Calculated properties

| Formula | Symmetry | System | Theory | Result |
|---|---|---|---|---|
| orthorhombic Mo2As2P | Imm2, #44 | ordered Imm2 structure with 30% unlike-atom pairs | GGA-PBEsol | electronic density of states near the Fermi level (within about 0.4 eV) 0.268 states/eV per atom |
| trigonal InCuRbF6 | P-31m, #162 | - | r2SCAN meta-GGA | electronic density of states near the Fermi level (within about 0.4 eV) 0.248 states/eV per atom; spin polarisation near the Fermi level -83.60 %; largest single-site spin moment (m_max) 0.834 μB; energy relative to the P312 ordering 99.86 meV atom⁻¹ |
| tetragonal Pt7ScCa2P3 | I-4m2, #119 | - | HSE06 hybrid DFT | electronic density of states near the Fermi level (within about 0.4 eV) 0.236 states/eV per atom |
| monoclinic P2SeS2O2 | C2/c, #15 | - | rev-vdW-DF2 | electronic density of states near the Fermi level (within about 0.4 eV) 0.244 states/eV per atom |